r2SCAN predicts that tetragonal YTiMnGe2 (#119) has a net spin moment of 0.00 μB per atom.
r2SCAN gives orthorhombic Sc2CuN (#63) a number of electrons in occupied 3d states per Sc atom of 1.7, a Sc 3d-band center vs. EF (occupied states) of -2.44 eV, a number of electrons in occupied 3d states per Cu atom of 9.7, a Cu 3d-band center vs. EF (occupied states) of -3.12 eV, a number of electrons in occupied 2p states per N atom of 4.2 and a N 2p-band center vs. EF (occupied states) of -3.95 eV.
r2SCAN gives orthorhombic VWIrPt (#47) an electronic density of states at the Fermi level N(EF) of 0.49 per eV per atom.
r2SCAN gives orthorhombic CeFe3B2 (#65) a L* of 79, a CIELAB a* (+ red, − green) of 1, a b* (CIELAB color) of 5 and a C* of 5.